According to DFT-r2SCAN, tetragonal yttrium iron nickel germanide (Y2FeNi3Ge4) in P-4m2, no. 115 has a maximum sphere-projected spin moment of 2.67 Bohr magnetons. At the r²SCAN+rVV10 level, monoclinic cesium calcium uranium selenide (Cs3Ca2USe6) in C2/m, no. 12 shows a maximum sphere-projected spin moment of 1.35 Bohr magnetons. According to DFT-r2SCAN, tetragonal VPdAsO in P4/nmm, no. 129 has a maximum sphere-projected spin moment of 1.75 Bohr magnetons. At the r²SCAN+U level, orthorhombic potassium yttrium manganese oxide (KY2MnO5) in Immm, no. 71 shows a maximum sphere-projected spin moment of 3.19 Bohr magnetons. According to r²SCAN+U, RbFe2F6 in Pnma has a maximum sphere-projected spin moment of 4.06 Bohr magnetons, a splitting between spin-up and spin-down bands averaged over the top 1 eV of filled states of 0.002 eV, an avg. spin splitting (CBM to CBM + 1 eV) of 0.001 eV and an energy by which the best altermagnetic configuration is favored over the best non-altermagnetic one of 0.2 meV per magnetic atom. At the r²SCAN+U+rVV10 level, Mn2PdO6 in P-31m shows a maximum sphere-projected spin moment of 2.66 Bohr magnetons. At the DFT-r2SCAN level, Y5Co2Au2 in P-1 shows a maximum sphere-projected spin moment of 1.30 Bohr magnetons and an energy by which the best altermagnetic configuration is favored over the best non-altermagnetic one of -47 meV per magnetic atom. According to DFT-r2SCAN, NaLa2IrO6 in P21/c has a maximum sphere-projected spin moment of 0.82 Bohr magnetons and an energy by which the best altermagnetic configuration is favored over the best non-altermagnetic one of -11 meV per magnetic atom.